Calculated properties

the aqueous cleavage of the Si-Si bond of Si(OH)-Si at a corner of a ten-atom cage cut from silicon and capped with H, as on a (111) face (a cluster model of silicon) by HF, 3 further explicit waters, etchant at 1 mol/L, associative path
functional: ωB97M-V/SMD//B3LYP-D4
remark: this method missed its lab check; rough, as its top isn't a saddle
gas-phase electronic contribution to the activation free energy at 25 °C: 63.2 kJ/mol
solvation contribution to the Gibbs free energy of activation (implicit solvent, 25 °C): -28.2 kJ/mol
ZPE contribution to ΔG‡ at 25 °C: 1.6 kJ/mol
ΔH_therm contribution to ΔG‡(25 °C): 1.4 kJ/mol
entropic contribution (−TΔS‡) to the Gibbs free energy of activation at 25 °C: 48.8 kJ/mol

Ge–Si bond-breaking reaction of the SiGe model cluster GeH2(SiH3)-SiH3 with HF and HCl in water, 3 extra explicit H2O, [preassociated etchant] = 1 M, direct route, no adduct
functional: ωB97M-V/SMD//B3LYP-D4
remark: this method missed its lab check; ωB97M-V's barriers for Ge and SiGe are far above those from measured etch rates
gas-phase electronic contribution to the activation free energy at 25 °C: 84.8 kJ/mol
solvation contribution to the Gibbs free energy of activation (implicit solvent, 25 °C): 48.2 kJ/mol
ZPE contribution to ΔG‡ at 25 °C: -5.0 kJ/mol
ΔH_therm contribution to ΔG‡(25 °C): 6.3 kJ/mol
entropic contribution (−TΔS‡) to the Gibbs free energy of activation at 25 °C: 38.6 kJ/mol

aqueous cleavage of the Si-O bond of Si(OH)2(O⁻)-OSiH3 (a cluster model of SiO2 in an alkali) by OH⁻, associative pathway, 3 additional explicit waters, etchant concentration 1 mol/L
functional: ωB97M-V/SMD//B3LYP-D4
remark: this method missed its lab check; continuum solvation is poor at so high a charge
gas-phase electronic contribution to the activation free energy at 25 °C: 181.7 kJ/mol
solvation contribution to the Gibbs free energy of activation (implicit solvent, 25 °C): -198.4 kJ/mol
ZPE contribution to ΔG‡ at 25 °C: 12.8 kJ/mol
ΔH_therm contribution to ΔG‡(25 °C): -3.8 kJ/mol
entropic contribution (−TΔS‡) to the Gibbs free energy of activation at 25 °C: 61.1 kJ/mol

aqueous cleavage of the Si-H bond of Si(OSiH3)3-H (a cluster model of silicon's native oxide) by HF with acetic acid, reactants plus 3 explicit H2O, preformed etchant complex conc. 1 M, associative mechanism
functional: ωB97M-V/SMD//B3LYP-D4
remark: this method missed its lab check
gas-phase electronic contribution to the activation free energy at 25 °C: 31.6 kJ/mol
solvation contribution to the Gibbs free energy of activation (implicit solvent, 25 °C): -16.7 kJ/mol
ZPE contribution to ΔG‡ at 25 °C: 1.7 kJ/mol
ΔH_therm contribution to ΔG‡(25 °C): -2.4 kJ/mol
entropic contribution (−TΔS‡) to the Gibbs free energy of activation at 25 °C: 66.7 kJ/mol

aqueous reaction in which H2O2 combined with NH3 oxidizes the silicon–silicon bond of Si(SiH3)F2-SiH3 (a molecular model of silicon), stepwise oxidation by 1 molar preassociated etchant with 3 added explicit waters
functional: ωB97M-V/SMD//B3LYP-D4
remark: this method missed its lab check
gas-phase electronic contribution to the activation free energy at 25 °C: 6.4 kJ/mol
solvation contribution to the Gibbs free energy of activation (implicit solvent, 25 °C): 32.7 kJ/mol
ZPE contribution to ΔG‡ at 25 °C: -6.2 kJ/mol
ΔH_therm contribution to ΔG‡(25 °C): -0.1 kJ/mol
entropic contribution (−TΔS‡) to the Gibbs free energy of activation at 25 °C: 0.9 kJ/mol

reaction of Ge(OH)3-NHGe(OH)3 (a model cluster for the oxidized germanium nitride surface) with H2O2 in water that breaks the Ge–N bond without O–O cleavage, associative pathway, 3 additional explicit waters, etchant concentration 1 mol/L
functional: ωB97M-V/SMD//B3LYP-D4
remark: this method missed its lab check
gas-phase electronic contribution to the activation free energy at 25 °C: -50.3 kJ/mol
solvation contribution to the Gibbs free energy of activation (implicit solvent, 25 °C): 44.3 kJ/mol
ZPE contribution to ΔG‡ at 25 °C: 2.7 kJ/mol
ΔH_therm contribution to ΔG‡(25 °C): -5.3 kJ/mol
entropic contribution (−TΔS‡) to the Gibbs free energy of activation at 25 °C: 66.4 kJ/mol

aqueous etch step in which H2O cleaves the Ge-Ge bond of Ge(GeH3)(OH)2-GeH3 (cluster model of Ge) with assistance from H3PO4, reactants plus 3 explicit H2O, etchant conc. 1 M, direct non-adduct route
functional: ωB97M-V/SMD//B3LYP-D4
remark: this method missed its lab check; ωB97M-V's barriers for Ge and SiGe are far above those from measured etch rates
gas-phase electronic contribution to the activation free energy at 25 °C: 72.6 kJ/mol
solvation contribution to the Gibbs free energy of activation (implicit solvent, 25 °C): 21.2 kJ/mol
ZPE contribution to ΔG‡ at 25 °C: -9.8 kJ/mol
ΔH_therm contribution to ΔG‡(25 °C): -3.1 kJ/mol
entropic contribution (−TΔS‡) to the Gibbs free energy of activation at 25 °C: 62.1 kJ/mol

Si–O scission by 2 HF(aq) in the Si(OH)3-OSiH3 cluster representing SiO2, reactants plus 3 explicit H2O, preformed etchant complex conc. 1 M, associative mechanism
functional: ωB97M-V/SMD//B3LYP-D4
remark: this method missed its lab check
gas-phase electronic contribution to the activation free energy at 25 °C: -29.3 kJ/mol
solvation contribution to the Gibbs free energy of activation (implicit solvent, 25 °C): 12.0 kJ/mol
ZPE contribution to ΔG‡ at 25 °C: 15.4 kJ/mol
ΔH_therm contribution to ΔG‡(25 °C): -3.5 kJ/mol
entropic contribution (−TΔS‡) to the Gibbs free energy of activation at 25 °C: 62.6 kJ/mol

the aqueous cleavage of the Ge-Ge bond of Ge(OH)3-GeH3 (a cluster model of germanium) by HF, 3 further explicit waters, etchant at 1 mol/L, associative path
functional: ωB97M-V/SMD//B3LYP-D4
remark: this method missed its lab check; ωB97M-V's barriers for Ge and SiGe are far above those from measured etch rates
gas-phase electronic contribution to the activation free energy at 25 °C: 88.3 kJ/mol
solvation contribution to the Gibbs free energy of activation (implicit solvent, 25 °C): 5.2 kJ/mol
ZPE contribution to ΔG‡ at 25 °C: 8.3 kJ/mol
ΔH_therm contribution to ΔG‡(25 °C): -2.8 kJ/mol
entropic contribution (−TΔS‡) to the Gibbs free energy of activation at 25 °C: 56.8 kJ/mol

aqueous cleavage of the In-N bond of [In(OH)3-NH2]⁻ (a cluster model of InN in an alkali) by acid hydrolysis with H3O⁺, extra explicit H2O: 3, etchant: 1 mol/L, reaction type: hydrolysis
functional: ωB97M-V/SMD//B3LYP-D4
remark: this method missed its lab check; the metal has fewer neighbors than in many solids, so may react far more easily than its film; the metal may hold too few waters; ωB97M-V's barriers on metals are below measured ones
gas-phase electronic contribution to the activation free energy at 25 °C: 8.7 kJ/mol
solvation contribution to the Gibbs free energy of activation (implicit solvent, 25 °C): 44.5 kJ/mol
ZPE contribution to ΔG‡ at 25 °C: -7.1 kJ/mol
ΔH_therm contribution to ΔG‡(25 °C): 0.0 kJ/mol
entropic contribution (−TΔS‡) to the Gibbs free energy of activation at 25 °C: -1.2 kJ/mol

silicon nitride wet-etch step in which aqueous HF with HCl breaks the Si-N bond of the model cluster Si(NH2)3-N(SiH3)2, reactants plus 3 explicit H2O, preformed etchant complex conc. 1 M, associative mechanism
functional: ωB97M-V/SMD//B3LYP-D4
remark: this method missed its lab check; probably overstates the barrier, as another protonated group would leave first; ωB97M-V's Si-N barriers are far below those from measured etch rates
gas-phase electronic contribution to the activation free energy at 25 °C: 95.4 kJ/mol
solvation contribution to the Gibbs free energy of activation (implicit solvent, 25 °C): -7.3 kJ/mol
ZPE contribution to ΔG‡ at 25 °C: -11.5 kJ/mol
ΔH_therm contribution to ΔG‡(25 °C): -4.0 kJ/mol
entropic contribution (−TΔS‡) to the Gibbs free energy of activation at 25 °C: 9.1 kJ/mol

Ti-O bond-breaking reaction in wet etching of Ti silicate by aqueous H3PO4 (cluster model Ti(OH)3-OSi(OH)3), 3 extra explicit H2O, [etchant] = 1 M, incoming ligand coordinates to the metal first
functional: ωB97M-V/SMD//B3LYP-D4
remark: this method missed its lab check; the metal has fewer neighbors than in many solids, so may react far more easily than its film; the metal may hold too few waters; ωB97M-V's barriers on metals are below measured ones; forms with a further bridge, which can be much lower, were left out
gas-phase electronic contribution to the activation free energy at 25 °C: 35.5 kJ/mol
solvation contribution to the Gibbs free energy of activation (implicit solvent, 25 °C): 25.0 kJ/mol
ZPE contribution to ΔG‡ at 25 °C: -10.7 kJ/mol
ΔH_therm contribution to ΔG‡(25 °C): 0.0 kJ/mol
entropic contribution (−TΔS‡) to the Gibbs free energy of activation at 25 °C: -1.4 kJ/mol

the aqueous cleavage of the Ge-H bond of GeH(GeH3)2-H (a cluster model of germanium) by HF2⁻, no further explicit waters, etchant at 1 mol/L, direct path with no adduct
functional: ωB97M-V/SMD//B3LYP-D4
remark: this method missed its lab check; with so few waters the separated reactants lie too high, so the etchant seems too reactive; ωB97M-V's barriers for Ge and SiGe are far above those from measured etch rates
gas-phase electronic contribution to the activation free energy at 25 °C: 20.3 kJ/mol
solvation contribution to the Gibbs free energy of activation (implicit solvent, 25 °C): 73.1 kJ/mol
ZPE contribution to ΔG‡ at 25 °C: -3.2 kJ/mol
ΔH_therm contribution to ΔG‡(25 °C): 3.0 kJ/mol
entropic contribution (−TΔS‡) to the Gibbs free energy of activation at 25 °C: 32.1 kJ/mol

aqueous cleavage of the B-N bond of B(NH2)(OH)-NHB(NH2)2 (a cluster model of boron nitride) by F⁻, associative pathway, 3 additional explicit waters, etchant concentration 1 mol/L
functional: ωB97M-V/SMD//B3LYP-D4
remark: this method missed its lab check
gas-phase electronic contribution to the activation free energy at 25 °C: -17.4 kJ/mol
solvation contribution to the Gibbs free energy of activation (implicit solvent, 25 °C): 50.2 kJ/mol
ZPE contribution to ΔG‡ at 25 °C: 3.7 kJ/mol
ΔH_therm contribution to ΔG‡(25 °C): -3.1 kJ/mol
entropic contribution (−TΔS‡) to the Gibbs free energy of activation at 25 °C: 60.3 kJ/mol

aqueous oxidation of the Si-Si bond of SiH(GeH3)(SiH3)-SiH3 (a cluster model of SiGe) by HO2⁻, 3 more waters included explicitly, 1 mol dm⁻³ etchant, oxidation proceeds stepwise
functional: ωB97M-V/SMD//B3LYP-D4
remark: this method missed its lab check
gas-phase electronic contribution to the activation free energy at 25 °C: -96.4 kJ/mol
solvation contribution to the Gibbs free energy of activation (implicit solvent, 25 °C): 87.5 kJ/mol
ZPE contribution to ΔG‡ at 25 °C: 4.8 kJ/mol
ΔH_therm contribution to ΔG‡(25 °C): 1.1 kJ/mol
entropic contribution (−TΔS‡) to the Gibbs free energy of activation at 25 °C: 51.0 kJ/mol

Si-O hydrolysis aided by F⁻ (aqueous, SiO2 modeled as the cluster Si(OH)2F-OSi(OH)3), associative pathway, 3 additional explicit waters, etchant concentration 1 mol/L
functional: ωB97M-V/SMD//B3LYP-D4
remark: this method missed its lab check
gas-phase electronic contribution to the activation free energy at 25 °C: 66.7 kJ/mol
solvation contribution to the Gibbs free energy of activation (implicit solvent, 25 °C): -18.3 kJ/mol
ZPE contribution to ΔG‡ at 25 °C: 2.1 kJ/mol
ΔH_therm contribution to ΔG‡(25 °C): -2.8 kJ/mol
entropic contribution (−TΔS‡) to the Gibbs free energy of activation at 25 °C: 6.5 kJ/mol

Si-H cleavage by H2F3⁻(aq) in Si(SiH3)3-H (cluster model for Si), associative pathway, 3 additional explicit waters, etchant concentration 1 mol/L
functional: ωB97M-V/SMD//B3LYP-D4
remark: this method missed its lab check
gas-phase electronic contribution to the activation free energy at 25 °C: 2.6 kJ/mol
solvation contribution to the Gibbs free energy of activation (implicit solvent, 25 °C): 34.1 kJ/mol
ZPE contribution to ΔG‡ at 25 °C: -4.2 kJ/mol
ΔH_therm contribution to ΔG‡(25 °C): 0.1 kJ/mol
entropic contribution (−TΔS‡) to the Gibbs free energy of activation at 25 °C: 54.6 kJ/mol

rupture of the Si–N linkage of Si(OH)2F–NHSiH3 (a molecular model of silicon nitride) on reaction with the F⁻ ion in water, associative pathway, 3 additional explicit waters, etchant concentration 1 mol/L
functional: ωB97M-V/SMD//B3LYP-D4
remark: this method missed its lab check; ωB97M-V's Si-N barriers are far below those from measured etch rates
gas-phase electronic contribution to the activation free energy at 25 °C: 98.3 kJ/mol
solvation contribution to the Gibbs free energy of activation (implicit solvent, 25 °C): -33.4 kJ/mol
ZPE contribution to ΔG‡ at 25 °C: -9.5 kJ/mol
ΔH_therm contribution to ΔG‡(25 °C): -3.9 kJ/mol
entropic contribution (−TΔS‡) to the Gibbs free energy of activation at 25 °C: 7.9 kJ/mol

aqueous cleavage of the Si-Si bond of Si(NH2)3-SiH3 (a cluster model of silicon-rich nitride) by HF, associative pathway, 3 additional explicit waters, etchant concentration 1 mol/L
functional: ωB97M-V/SMD//B3LYP-D4
remark: this method missed its lab check; probably overstates the barrier, as another protonated group would leave first
gas-phase electronic contribution to the activation free energy at 25 °C: 191.5 kJ/mol
solvation contribution to the Gibbs free energy of activation (implicit solvent, 25 °C): -105.3 kJ/mol
ZPE contribution to ΔG‡ at 25 °C: -12.6 kJ/mol
ΔH_therm contribution to ΔG‡(25 °C): 4.9 kJ/mol
entropic contribution (−TΔS‡) to the Gibbs free energy of activation at 25 °C: -14.6 kJ/mol

Ti–O bond cleavage in TiF3-OTi(OH)3 (a cluster model of TiO2) by HCl in aqueous solution, reactants plus 3 explicit H2O, preformed etchant complex conc. 1 M, incoming group attaches to the metal first
functional: ωB97M-V/SMD//B3LYP-D4
remark: this method missed its lab check; the metal has fewer neighbors than in many solids, so may react far more easily than its film; the metal may hold too few waters; ωB97M-V's barriers on metals are below measured ones; forms with a further bridge, which can be much lower, were left out
gas-phase electronic contribution to the activation free energy at 25 °C: 67.2 kJ/mol
solvation contribution to the Gibbs free energy of activation (implicit solvent, 25 °C): 8.7 kJ/mol
ZPE contribution to ΔG‡ at 25 °C: -12.2 kJ/mol
ΔH_therm contribution to ΔG‡(25 °C): 2.6 kJ/mol
entropic contribution (−TΔS‡) to the Gibbs free energy of activation at 25 °C: -9.0 kJ/mol

the aqueous oxidation of the Si-Ge bond of SiH(SiH3)2-GeH3 (a cluster model of SiGe) by HO2⁻, 3 further explicit waters, etchant at 1 mol/L, multistep oxidation
functional: ωB97M-V/SMD//B3LYP-D4
remark: this method missed its lab check; ωB97M-V's barriers for Ge and SiGe are far above those from measured etch rates
gas-phase electronic contribution to the activation free energy at 25 °C: -83.0 kJ/mol
solvation contribution to the Gibbs free energy of activation (implicit solvent, 25 °C): 77.9 kJ/mol
ZPE contribution to ΔG‡ at 25 °C: 2.8 kJ/mol
ΔH_therm contribution to ΔG‡(25 °C): 2.1 kJ/mol
entropic contribution (−TΔS‡) to the Gibbs free energy of activation at 25 °C: 50.1 kJ/mol

the aqueous oxidation of the Si-Ge bond of SiH(GeH3)(SiH3)-GeH3 (a cluster model of SiGe) by peracetic acid, 3 further explicit waters, etchant at 1 mol/L, one-step oxidation
functional: ωB97M-V/SMD//B3LYP-D4
remark: this method missed its lab check; ωB97M-V's barriers for Ge and SiGe are far above those from measured etch rates
gas-phase electronic contribution to the activation free energy at 25 °C: 111.1 kJ/mol
solvation contribution to the Gibbs free energy of activation (implicit solvent, 25 °C): -39.8 kJ/mol
ZPE contribution to ΔG‡ at 25 °C: -2.2 kJ/mol
ΔH_therm contribution to ΔG‡(25 °C): 1.7 kJ/mol
entropic contribution (−TΔS‡) to the Gibbs free energy of activation at 25 °C: 51.1 kJ/mol

Si-H cleavage by OH⁻(aq) in SiH(SiH3)2-H (cluster model for Si), associative pathway, 2 additional explicit waters, etchant concentration 1 mol/L
functional: ωB97M-V/SMD//B3LYP-D4
remark: this method missed its lab check; rough, as its top isn't a saddle
gas-phase electronic contribution to the activation free energy at 25 °C: -56.3 kJ/mol
solvation contribution to the Gibbs free energy of activation (implicit solvent, 25 °C): 71.6 kJ/mol
ZPE contribution to ΔG‡ at 25 °C: -1.5 kJ/mol
ΔH_therm contribution to ΔG‡(25 °C): -0.7 kJ/mol
entropic contribution (−TΔS‡) to the Gibbs free energy of activation at 25 °C: 49.0 kJ/mol

the aqueous cleavage of the Si-O bond of Si(OH)2F-OSiH3 (a cluster model of SiO2) by H3PO4, 3 further explicit waters, etchant at 1 mol/L, associative path
functional: ωB97M-V/SMD//B3LYP-D4
remark: this method missed its lab check
gas-phase electronic contribution to the activation free energy at 25 °C: -63.2 kJ/mol
solvation contribution to the Gibbs free energy of activation (implicit solvent, 25 °C): 60.2 kJ/mol
ZPE contribution to ΔG‡ at 25 °C: 11.5 kJ/mol
ΔH_therm contribution to ΔG‡(25 °C): -5.2 kJ/mol
entropic contribution (−TΔS‡) to the Gibbs free energy of activation at 25 °C: 66.9 kJ/mol

aqueous oxidation of the Si-Si bond of SiH3-SiH3 (a cluster model of silicon) by H2O2 with H3O⁺, 3 additional explicit water molecules, 1 M preassociated etchant, single-step oxidation
functional: ωB97M-V/SMD//B3LYP-D4
remark: this method missed its lab check
gas-phase electronic contribution to the activation free energy at 25 °C: 37.7 kJ/mol
solvation contribution to the Gibbs free energy of activation (implicit solvent, 25 °C): 61.1 kJ/mol
ZPE contribution to ΔG‡ at 25 °C: -6.7 kJ/mol
ΔH_therm contribution to ΔG‡(25 °C): 3.0 kJ/mol
entropic contribution (−TΔS‡) to the Gibbs free energy of activation at 25 °C: 39.5 kJ/mol

aqueous-phase scission of the silicon–germanium bond in Si(GeH3)2F-GeH3 (a molecular model for SiGe) by the HF2⁻ ion, associative pathway, 3 additional explicit waters, etchant concentration 1 mol/L
functional: ωB97M-V/SMD//B3LYP-D4
remark: this method missed its lab check; rough, as its top isn't a saddle; ωB97M-V's barriers for Ge and SiGe are far above those from measured etch rates
gas-phase electronic contribution to the activation free energy at 25 °C: -49.5 kJ/mol
solvation contribution to the Gibbs free energy of activation (implicit solvent, 25 °C): 46.0 kJ/mol
ZPE contribution to ΔG‡ at 25 °C: 3.8 kJ/mol
ΔH_therm contribution to ΔG‡(25 °C): 1.1 kJ/mol
entropic contribution (−TΔS‡) to the Gibbs free energy of activation at 25 °C: 53.7 kJ/mol

aqueous-phase scission of the silicon–germanium bond in Si(GeH3)2(OH)-GeH3 (a molecular model for SiGe) by the HF2⁻ ion, associative pathway, 3 additional explicit waters, etchant concentration 1 mol/L
functional: ωB97M-V/SMD//B3LYP-D4
remark: this method missed its lab check; ωB97M-V's barriers for Ge and SiGe are far above those from measured etch rates
gas-phase electronic contribution to the activation free energy at 25 °C: -34.8 kJ/mol
solvation contribution to the Gibbs free energy of activation (implicit solvent, 25 °C): 55.3 kJ/mol
ZPE contribution to ΔG‡ at 25 °C: -6.3 kJ/mol
ΔH_therm contribution to ΔG‡(25 °C): 0.3 kJ/mol
entropic contribution (−TΔS‡) to the Gibbs free energy of activation at 25 °C: 51.4 kJ/mol

Si-N bond breaking in silicon nitride (modeled by the cluster Si(NH2)2F-NHSiH3) by H2O with assistance from 1,2-ethanediamine in aqueous solution, associative pathway, 3 additional explicit waters, etchant concentration 1 mol/L
functional: ωB97M-V/SMD//B3LYP-D4
remark: this method missed its lab check; probably overstates the barrier, as another protonated group would leave first; ωB97M-V's Si-N barriers are far below those from measured etch rates
gas-phase electronic contribution to the activation free energy at 25 °C: 102.1 kJ/mol
solvation contribution to the Gibbs free energy of activation (implicit solvent, 25 °C): -50.9 kJ/mol
ZPE contribution to ΔG‡ at 25 °C: -2.9 kJ/mol
ΔH_therm contribution to ΔG‡(25 °C): -6.0 kJ/mol
entropic contribution (−TΔS‡) to the Gibbs free energy of activation at 25 °C: 14.1 kJ/mol

aqueous-phase rupture of the Zr–O linkage in Zr(OH)3-OZr(OH)3, a cluster mimicking ZrO2, by HF2⁻ in the presence of NH4⁺, reactants plus 3 explicit H2O, preformed etchant complex conc. 1 M, incoming group attaches to the metal first
functional: ωB97M-V/SMD//B3LYP-D4
remark: this method missed its lab check; rough, as its top isn't a saddle; the metal has fewer neighbors than in many solids, so may react far more easily than its film; the metal may hold too few waters; ωB97M-V's barriers on metals are below measured ones; forms with a further bridge, which can be much lower, were left out
gas-phase electronic contribution to the activation free energy at 25 °C: 96.4 kJ/mol
solvation contribution to the Gibbs free energy of activation (implicit solvent, 25 °C): -40.5 kJ/mol
ZPE contribution to ΔG‡ at 25 °C: -0.1 kJ/mol
ΔH_therm contribution to ΔG‡(25 °C): 0.7 kJ/mol
entropic contribution (−TΔS‡) to the Gibbs free energy of activation at 25 °C: -2.9 kJ/mol

Si-Si bond cleavage in SiH(OH)2-SiH3 (a cluster model of silicon) by OH⁻ in aqueous solution, associative pathway, 3 additional explicit waters, etchant concentration 1 mol/L
functional: ωB97M-V/SMD//B3LYP-D4
remark: this method missed its lab check
gas-phase electronic contribution to the activation free energy at 25 °C: 31.0 kJ/mol
solvation contribution to the Gibbs free energy of activation (implicit solvent, 25 °C): 8.4 kJ/mol
ZPE contribution to ΔG‡ at 25 °C: -2.8 kJ/mol
ΔH_therm contribution to ΔG‡(25 °C): -1.5 kJ/mol
entropic contribution (−TΔS‡) to the Gibbs free energy of activation at 25 °C: 3.2 kJ/mol

HF-induced Si–C bond scission in SiF3–CH3 (low-k OSG cluster model) in water, associative pathway, 4 additional explicit waters, etchant concentration 1 mol/L
functional: ωB97M-V/SMD//B3LYP-D4
remark: this method missed its lab check
gas-phase electronic contribution to the activation free energy at 25 °C: 111.2 kJ/mol
solvation contribution to the Gibbs free energy of activation (implicit solvent, 25 °C): -25.0 kJ/mol
ZPE contribution to ΔG‡ at 25 °C: 1.5 kJ/mol
ΔH_therm contribution to ΔG‡(25 °C): 0.4 kJ/mol
entropic contribution (−TΔS‡) to the Gibbs free energy of activation at 25 °C: 52.4 kJ/mol

reaction of the HF2⁻ ion with SiH(GeH3)2-H (a cluster model of SiGe) in water that breaks the Si-H bond, associative pathway, 3 additional explicit waters, etchant concentration 1 mol/L
functional: ωB97M-V/SMD//B3LYP-D4
remark: this method missed its lab check
gas-phase electronic contribution to the activation free energy at 25 °C: -31.9 kJ/mol
solvation contribution to the Gibbs free energy of activation (implicit solvent, 25 °C): 61.4 kJ/mol
ZPE contribution to ΔG‡ at 25 °C: 0.1 kJ/mol
ΔH_therm contribution to ΔG‡(25 °C): 2.3 kJ/mol
entropic contribution (−TΔS‡) to the Gibbs free energy of activation at 25 °C: 47.9 kJ/mol